Simulation summary

## monoclinic zirconia (space group P2₁/c), complex of a Mg atom occupying a Zr lattice site and a Ge atom occupying a Zr lattice site, charge -1, spin 1/2, about C1 symmetry, nucleus: O with 1 Ge at 1.85 Å and 1 Zr at 2.16 Å, with the most spin
HSE06 results
remark: this charge is never the stable one
¹⁷O A_iso: -54.5 MHz
A_dip(¹⁷O) (A∥ = A_iso + 2A_dip): -94.8 MHz
CQ(¹⁷O): 9.26 MHz
EFG asymmetry parameter η: 0.75
atomic spin population (Voronoi partitioning): 0.594 electrons
atomic s spin population ρs (PAW sphere): 0.011 electrons

## m-hafnium oxide, complex of a Sn atom occupying a Hf lattice site and an In atom occupying a Hf lattice site, charge 0, spin 1/2, about C1 symmetry, nucleus: O with 3 Hf at 2.04 to 2.19 Å, 2.68 Å from the atom with the most spin
r2SCAN on HSE06 geometries results
remark: a lower, rearranged state exists; in a test radical the isotropic part was over 25% off the all-electron value
¹⁷O A_iso: -15.2 MHz
A_dip(¹⁷O) (A∥ = A_iso + 2A_dip): -13.4 MHz

## HfSiO4 (space group I41/amd), P on Si's site next to Ti on Hf's site, charge 0, spin 1/2, about C2v symmetry, nucleus: O with 1 Si at 1.63 Å, 1 Ti at 2.10 Å and 1 Hf at 2.25 Å, 2.1 Å from the atom with the most spin, mean of 2 alike
PBEsol on HSE06 geometries results
¹⁷O A_iso: 5.06 MHz
A_dip(¹⁷O) (A∥ = A_iso + 2A_dip): -0.16 MHz
CQ(¹⁷O): -3.00 MHz
atomic spin population (Voronoi partitioning): -0.003 electrons

## cubic yttrium oxide (space group Ia3̄), complex of an Y-site vacancy and a Zr atom occupying an Y lattice site, charge -1, spin 1/2, on the Y site with 6 O at a mean 2.28 Å and the Y site with 6 O at a mean 2.28 Å, about C1 symmetry, nucleus: O with 4 Y at 2.26 to 2.32 Å, 2.79 Å from the atom with the most spin
HSE06 results
remark: this charge is never the stable one
¹⁷O A_iso: -6.25 MHz
A_dip(¹⁷O) (A∥ = A_iso + 2A_dip): -7.21 MHz
CQ(¹⁷O): -1.25 MHz
EFG asymmetry parameter η: 0.28
atomic spin population (Voronoi partitioning): 0.040 electrons
atomic s spin population ρs (PAW sphere): 0.001 electrons

## alpha-alumina (space group R3̄c), Be atom occupying an Al lattice site, charge +1, spin 1, about C1 symmetry, nucleus: O with 3 Al at 1.81 to 1.86 Å, 2.63 Å from the atom with the most spin
PBEsol on HSE06 geometries results
¹⁷O A_iso: -5.08 MHz
A_dip(¹⁷O) (A∥ = A_iso + 2A_dip): -7.61 MHz
CQ(¹⁷O): 2.43 MHz
atomic spin population (Voronoi partitioning): 0.129 electrons

## beta-Ga2O3 (space group C2/m), Zn on Ga's site next to interstitial H, charge +1, spin 1/2, on the Ga site with 4 O at a mean 1.84 Å, about C1 symmetry, nucleus: O with 2 Ga at 1.91 to 2.04 Å and 1 Zn at 2.01 Å, with the most spin
r2SCAN on HSE06 geometries results
remark: in a test radical the isotropic part was over 25% off the all-electron value
¹⁷O A_iso: -95.6 MHz
A_dip(¹⁷O) (A∥ = A_iso + 2A_dip): -99.6 MHz

## ordered Hf₀.₅Zr₀.₅O₂ (space group Pc), complex of the O self-interstitial and a Si atom occupying a Hf lattice site, polar orthorhombic phase, Hf and Zr in alternate (001) planes, charge +1, spin 1/2, about C1 symmetry, nucleus: O with 1 O at 1.31 Å and 1 Si at 1.83 Å, part of the defect and with the most spin
DD-PBE0 on HSE06 geometries results
remark: this charge is never the stable one
¹⁷O A_iso: -47.2 MHz
A_dip(¹⁷O) (A∥ = A_iso + 2A_dip): -98.9 MHz
CQ(¹⁷O): 12.7 MHz
atomic spin population (Voronoi partitioning): 0.550 electrons

## MgO (space group Fm-3m), Zr on Mg's site, charge 0, spin 1, about D4h symmetry, nucleus: O with 6 Mg at 2.10 to 2.11 Å, 3.64 Å from the atom with the most spin, mean of 8 alike
DD-PBE0 on HSE06 geometries results
¹⁷O A_iso: -0.21 MHz
A_dip(¹⁷O) (A∥ = A_iso + 2A_dip): -0.25 MHz
CQ(¹⁷O): 0.05 MHz
atomic spin population (Voronoi partitioning): 0.003 electrons

## zinc oxide (ZnO), Mo atom occupying a Zn lattice site, charge +2, spin 1, about C3v symmetry, nucleus: O with 3 Zn at 1.97 Å and 1 Mo at 2.19 Å, 2.19 Å from the atom with the most spin
PBEsol on HSE06 geometries results
¹⁷O A_iso: 0.84 MHz
A_dip(¹⁷O) (A∥ = A_iso + 2A_dip): 1.19 MHz
CQ(¹⁷O): 0.55 MHz
atomic spin population (Voronoi partitioning): 0.036 electrons